* UPdGe (space group Pnma), (101) surface, ending in PdGe over U2PdGe: r²SCAN γ<sub>surf</sub> 1.30 J m-2
* Sr<sub>4</sub>Se<sub>3</sub>S (space group No. 123), La-on-Sr substitution, at (0, 0, 0), Wyckoff 1a: r2SCAN+rVV10 with HSE06 band edges (remark: further charges may be stable) number of unpaired electrons in the +1 charge state 0.00, number of unpaired electrons in the 0 charge state 1
* MgBa<sub>2</sub>TeO<sub>6</sub>(110) (space group No. 225), 2 O termination above Ba<sub>2</sub>MgTeO<sub>2</sub>: r²SCAN calculated surface bandgap E<sub>g</sub> 2.40 eV
* TaLiF<sub>6</sub> (space group No. 148), S-on-F substitution: r2SCAN with HSE06 band edges (remark: further charges may be stable) photoluminescence linewidth at 300 K for recombination of a valence-band hole with the defect in charge state -1 0.75 eV